| Compound | Symmetry | Functional | Result |
|---|---|---|---|
| InCrS2 | Cm | DFT-r2SCAN | Néel point 104 K; θCW -19 K |
| NiIrSi2 | Pmm2 | DFT-r2SCAN | zz component of the Ir electric-field-gradient tensor in its principal axis system -13.5 ×10²¹ V/m²; ηQ(Ir) 0.81 |
| BaCaAl | I4mm | DFT-r2SCAN | zz component of the Al electric-field-gradient tensor in its principal axis system -1.49 ×10²¹ V/m²; ηQ(Al) 0.00; abs(CQ) for Al 5.28 MHz; highest Al NQR frequency 1.58 MHz |
| trigonal WMoSe2S2 | P-3m1 | r2SCAN+rVV10 and r2SCAN | Fröhlich α (holes) 0.021; hole-polaron binding energy Eb 0.80 meV; polaron-renormalised hole mass 0.87 m₀ |